First-principles data

| compound | case | theory | remark | initial-state oxygen 1s core-electron binding energy minus its mean value in the film without defects [eV] | O 1s binding energy shift without final-state effects, relative to the same atom in the absence of the defect [eV] |
|---|---|---|---|---|---|
| amorphous In-Ga oxide (In:Ga = 1:5) | O atom (bonded to 3 Ga; 3.10 Å from the defect) at interstitial H (charge -1; as a hydroxyl; nearest metals Ga at 2.5 Å, Ga at 2.5 Å, Ga at 2.6 Å, Ga at 2.6 Å and Ga at 2.9 Å) | r2SCAN | not checked against measurements; a learned potential made the glass; metals trap two of the electrons, and in HSE06 such forms are almost never as stable as charge +1; includes a lasting rearrangement of the glass; without the cell's charged background, about 0.2 eV higher per unit of positive charge; with the core hole its sign may differ | 0.39 | 0.02 |
| amorphous Ga-Zn oxide (Ga:Zn = 2:1) | O atom (bonded to 2 Ga and 2 Zn; 2.74 Å from the defect) at interstitial H (charge +1; as a hydroxyl; nearest metals Ga at 2.5 Å, Ga at 2.6 Å, Ga at 2.7 Å, Zn at 2.9 Å and Ga at 2.9 Å) | r2SCAN | not checked against measurements; a learned potential made the glass; includes a lasting rearrangement of the glass; without the cell's charged background, about 0.2 eV higher per unit of positive charge; with the core hole its sign may differ | 0.01 | 0.03 |
| a-InGaZnO4 obtained at a quenching rate of 3 K ps⁻¹ | O atom (bonded to 1 In and 3 Zn; 3.33 Å from the defect) at interstitial H (charge -1; as H on metal; nearest metals Ga at 1.8 Å, In at 1.9 Å, Ga at 2.6 Å, In at 2.8 Å and Zn at 3.5 Å) | r2SCAN | not checked against measurements; a learned potential made the glass; usually not the lowest form at this charge; includes a lasting rearrangement of the glass; without the cell's charged background, about 0.2 eV higher per unit of positive charge; with the core hole its sign may differ | 0.03 | 0.04 |